When Pb_Sn in In3Sn [P4/mmm, tetragonal] (1-in-8 replacement) is calculated with HSE06, the density of states within about 0.4 eV of the Fermi level is 0.453 states/eV per atom.

We ran vdW-DF-cx on S substituting for O (3-fold site) in Y6BiO12 [R-3] (8.33% S) and found that its density of states within about 0.4 eV of the Fermi level is 0.467 states/eV per atom.

We ran rMS-RPBEl on Sc_Al (site 2 of 5) in TiAl3 [I4/mmm, tetragonal] (8.33% Sc-doped) and found that its density of states within about 0.4 eV of the Fermi level is 0.515 states/eV per atom.

We ran PBEsol+D3(BJ) on Mg2Au [Pnma, orthorhombic] and found that its density of states within about 0.4 eV of the Fermi level is 0.334 states/eV per atom.